Simulation summary

transition-state theory on rev-vdW-DF2//r2SCAN+rVV10 gives (cyclopentadienyl)trimethoxohafnium adsorbed on OH-terminated a-WO₃ (4.1 OH/nm²) as a model for tungsten native oxide (1.46 nm² slab cell, gas phase at 10 Pa) (remark: not checked against measurements; a structure isn't fully relaxed; one patch of a glass that a learned potential made; the adsorbed molecule has a nearly broken bond) a log10 of the equilibrium fractional coverage by the intact molecule, ignoring reactions (250 °C) of -4.3.

transition-state theory on optB88-vdW//r2SCAN+rVV10 predicts that bis(ethylcyclopentadienyl)ruthenium adsorbed on a full inhibitor layer of (dimethylamino)trimethylsilane (bound by SiMe3(NMe2) → SiC4H12N* + CH3*; 0.9 per nm²) on bare amorphous Al₂O₃ surface (1.11 nm² slab cell, gas phase at 10 Pa) (remark: not checked against measurements; one patch of a glass that a learned potential made; with estimated vibrations) has a log10 of the equilibrium fractional coverage by the intact molecule, ignoring reactions (250 °C) of -0.6.

transition-state theory on HSE06-D3(BJ)//r2SCAN+rVV10 predicts that acetic acid adsorbed on amorphous Si₃N₄, surface groups: 4.3 NH₂/nm² + 4.3 NH/nm² (1.16 nm² slab cell, gas phase at 10 Pa) (remark: not checked against measurements; one patch of a glass that a learned potential made; the slab has a lower form) has a log10 of the equilibrium fractional coverage by the intact molecule, ignoring reactions (250 °C) of -4.3.

transition-state theory on r2SCAN+rVV10 predicts that HfCl4 adsorbed on a full inhibitor layer of butanethiol (bound by BuSH → C4H9S* + H*; 4.4 per nm²), less one molecule per cell, on clean NiSi(010) facet (space group No. 62 in the Pnma setting, shortest lattice vector b) (1.13 nm² slab cell, gas phase at 10 Pa) (remark: not checked against measurements; the reference layer relaxed to a lower form; the slab has a lower form; with estimated vibrations) has a log10 of the equilibrium fractional coverage by the intact molecule, ignoring reactions (250 °C) of -1.1.

transition-state theory on optB88-vdW//r2SCAN+rVV10 gives tricarbonyl(1,3-cyclohexadiene)ruthenium adsorbed on a full inhibitor layer of butanal (bound by butanal → C4H7O* + ½ H2; 5.6 per nm²), less one molecule per cell, on clean TiN(100) (1.78 nm² slab cell, gas phase at 10 Pa) (remark: not checked against measurements; its electronic state is in doubt; with estimated vibrations) a log10 of the equilibrium fractional coverage by the intact molecule, ignoring reactions (250 °C) of -7.7.

transition-state theory on optB88-vdW//r2SCAN+rVV10 predicts that MoCl5 adsorbed on a full inhibitor layer of ethanol (bound by EtOH + OH* → C2H5O* + H2O; 5.6 per nm²), less one molecule per cell, on Cu2O(100) with 5.6 bridging OH per nm² (a model of copper's native oxide) (1.43 nm² cell, gas at 10 Pa) (remark: not checked against measurements; with estimated vibrations) has a log10 of the equilibrium fractional coverage by the intact molecule, ignoring reactions (400 °C) of -3.1.

transition-state theory on rev-vdW-DF2//r2SCAN+rVV10 predicts that Mo(CO)6 adsorbed on a full inhibitor layer of HCOOH (bound by HCOOH → CHO2* + ½ H2; 7.2 per nm²) on Mo (110), bare (1.54 nm² slab cell, gas phase at 10 Pa) (remark: not checked against measurements; with estimated vibrations) has a log10 of the equilibrium fractional coverage by the intact molecule, ignoring reactions (250 °C) of -10.4.

transition-state theory on optB88-vdW//r2SCAN+rVV10 predicts that HfCl4 adsorbed on bare Co(0001) (0.84 nm² cell, gas at 10 Pa) (remark: not checked against measurements) has a log10 of the equilibrium fractional coverage by the intact molecule, ignoring reactions (250 °C) of 0.0.

transition-state theory on rev-vdW-DF2//r2SCAN+rVV10 gives methoxo(methyl)bis(methylcyclopentadienyl)hafnium adsorbed on amorphous HfO₂ with 6.7×10¹⁴ OH/cm² (1.19 nm² slab cell, gas phase at 10 Pa) (remark: not checked against measurements; one patch of a glass that a learned potential made) a log10 of the equilibrium fractional coverage by the intact molecule, ignoring reactions (250 °C) of -3.6.

transition-state theory on r2SCAN+rVV10 predicts that tricarbonyl(trimethylenemethane)ruthenium adsorbed on a full inhibitor layer of bis(dimethylamino)dimethylsilane (bound by SiMe2(NMe2)2 + H* → SiC4H12N* + C2H7N; 3.1 per nm²) on amorphous Ta₂O₅ with 4.7×10¹⁴ OH/cm² (1.27 nm² slab cell, gas phase at 10 Pa) (remark: not checked against measurements; one patch of a glass that a learned potential made; the slab has a lower form; with estimated vibrations) has a log10 of the equilibrium fractional coverage by the intact molecule, ignoring reactions (250 °C) of -10.2.

transition-state theory on optB88-vdW//r2SCAN+rVV10 gives tricarbonyl(trimethylenemethane)ruthenium adsorbed on a full inhibitor layer of CF3COOH (bound by CF3COOH → C2O2F3* + ½ H2; 6.1 per nm²) on Cu (111), bare (1.48 nm² slab cell, gas phase at 10 Pa) (remark: not checked against measurements; with estimated vibrations) a log10 of the equilibrium fractional coverage by the intact molecule, ignoring reactions (250 °C) of -10.3.

transition-state theory on r2SCAN+rVV10 predicts that tricarbonyl(trimethylenemethane)ruthenium adsorbed on a full inhibitor layer of hexanethiol (bound by HexSH → C6H13S* + ½ H2; 5.7 per nm²) on Ru (0001), bare (1.57 nm² slab cell, gas phase at 10 Pa) (remark: not checked against measurements; with estimated vibrations) has a log10 of the equilibrium fractional coverage by the intact molecule, ignoring reactions (250 °C) of -11.4.

transition-state theory on ωB97M-V//r2SCAN+rVV10 predicts that MoO2Cl2 adsorbed on a full inhibitor layer of acetic acid (bound by AcOH + OH* → C2H3O2* + H2O; 3.4 per nm²) on amorphous SiO₂ with 4.1×10¹⁴ OH/cm² (1.45 nm² slab cell, gas phase at 10 Pa) (remark: not checked against measurements; one patch of a glass that a learned potential made; the slab has a lower form; with estimated vibrations) has a log10 of the equilibrium fractional coverage by the intact molecule, ignoring reactions (400 °C) of -7.7.

transition-state theory on rev-vdW-DF2//r2SCAN+rVV10 predicts that (dimethylamino)trimethylsilane adsorbed on native cobalt oxide, modelled as wurtzite CoO(0001) with 5.7 bridging OH/nm² (1.40 nm² slab cell, gas phase at 10 Pa) (remark: not checked against measurements; this method nearly closes the oxide's gap) has a log10 of the equilibrium fractional coverage by the intact molecule, ignoring reactions (250 °C) of -7.7.

transition-state theory on optB88-vdW//r2SCAN+rVV10 predicts that H2O adsorbed on a full inhibitor layer of benzaldehyde (bound by benzaldehyde → C7H5O* + ½ H2; 2.0 per nm²) on W (110), bare (1.48 nm² slab cell, gas phase at 10 Pa) (remark: r2SCAN+rVV10 missed its lab check on layers' densities and losses; includes a rearrangement of the surface) has a log10 of the equilibrium fractional coverage by the intact molecule, ignoring reactions (250 °C) of -9.4.

transition-state theory on optB88-vdW//r2SCAN+rVV10 gives bis(ethylcyclopentadienyl)ruthenium adsorbed on a full inhibitor layer of bis(dimethylamino)dimethylsilane (bound by SiMe2(NMe2)2 + H* → SiC4H12N* + C2H7N; 2.3 per nm²), less one molecule per cell, on hydroxylated monoclinic ZrO₂(1̄11) facet bearing 4.5 bridging OH groups per square nanometer (1.33 nm² slab cell, gas phase at 10 Pa) (remark: not checked against measurements; with estimated vibrations) a log10 of the equilibrium fractional coverage by the intact molecule, ignoring reactions (250 °C) of -1.8.

transition-state theory on optB88-vdW//r2SCAN+rVV10 gives tetrakis(dimethylamido)hafnium adsorbed on a full inhibitor layer of ethanol (bound by EtOH → C2H5O* + ½ H2; 4.2 per nm²) on bare Pt(111) (1.67 nm² cell, gas at 10 Pa) (remark: not checked against measurements; the reference layer relaxed to a lower form; with estimated vibrations) a log10 of the equilibrium fractional coverage by the intact molecule, ignoring reactions (250 °C) of -12.5.

transition-state theory on rev-vdW-DF2//r2SCAN+rVV10 gives RuO4 adsorbed on hydroxylated wurtzite ZnO(0001), with 5.6 bridging OH per nm² (1.08 nm² cell, gas at 10 Pa) (remark: not checked against measurements; includes a rearrangement of the surface; the polar slab has an unscreened field) a log10 of the equilibrium fractional coverage by the intact molecule, ignoring reactions (250 °C) of -5.1.

transition-state theory on r2SCAN+rVV10 gives bis(acetylacetonato)dioxomolybdenum adsorbed on bare C54-TiSi2(001) (1.57 nm² cell, gas at 10 Pa) (remark: not checked against measurements; includes a rearrangement of the surface; the slab has a lower form) a log10 of the equilibrium fractional coverage by the intact molecule, ignoring reactions (250 °C) of 0.0.

transition-state theory on rev-vdW-DF2//r2SCAN+rVV10 predicts that MoO2Cl2 adsorbed on a full inhibitor layer of bis(dimethylamino)dimethylsilane (bound by SiMe2(NMe2)2 + H* → SiC4H12N* + C2H7N; 2.0 per nm²) on amorphous TiO₂ with 4.1×10¹⁴ OH/cm² (1.46 nm² slab cell, gas phase at 10 Pa) (remark: not checked against measurements; one patch of a glass that a learned potential made; with estimated vibrations) has a log10 of the equilibrium fractional coverage by the intact molecule, ignoring reactions (400 °C) of -6.3.